Computed values

Calculations on the band of the O-H stretch of hydrogen-bonded OH bonded to two Al and Hf (the lower in wavenumber of 2 such; one mode per cell) at the reacting site after the step O-H* + Hf(OMe)4 → O-Hf(OMe)3* + MeOH on hydroxyl-terminated α-Al2O3(0001) (15.3 μ-OH/nm²) (lateral cell size 1.4 nm²) with r2SCAN+rVV10 (remark: not checked against measurements; the product may have lower forms) yield a surface-normal component of the infrared intensity per cell of 1.8 km/mol.
Calculations on SiHI2/I-covered δ-Ni2Si(100) (b < a < c, Ni-terminated, 5.7 I/nm²) (simulation cell of 1.05 nm² in the surface plane) with RPBE//rev-vdW-DF2 (remark: the same calculation in rev-vdW-DF2 missed its lab check on clean surfaces; an adsorbed state may be short-lived) yield a shift in adsorption energy vs. the clean surface (positive if weaker) of 2.15 eV.
Calculations on solid Tm(C17H29)2(BH4) (C17H29 has SMILES CC(C)(C)c1cc(C(C)(C)C)[c-](C(C)(C)C)c1) (2 formula units per primitive cell of the C2/c molecular crystal) with rev-vdW-DF2 (remark: this method missed its lab check on differences between like compounds; this functional's sublimation energies depend on the pseudopotentials) yield a static-lattice sublimation energy of 165.8 kJ mol⁻¹, a ΔH_subl at 298 K (est., static energy less 2RT) of 160.9 kJ mol⁻¹, a cohesive energy of the crystal relative to unrelaxed molecules of 173.3 kJ mol⁻¹ and a ΔE_intra (crystal conformation → relaxed gas-phase conformation) of -7.5 kJ mol⁻¹.
Calculations on V_O in a-In-Ta-O (In:Ta = 5:1) (O site coordinated to 3 In, mean of 3 sites) with HSE06 (remark: a learned potential made the glass; probably too shallow; leaves out levels buried in the valence band; some of its traps are shallow in r2SCAN, and may ionise in a larger cell) yield an occupied Kohn-Sham defect level with respect to the conduction band edge, charge 0 of -1.43 eV.